Simulation summary

When CaZn2SO6 in No. 148 is calculated with r²SCAN, the calculated lowest direct bandgap is 3.430 eV.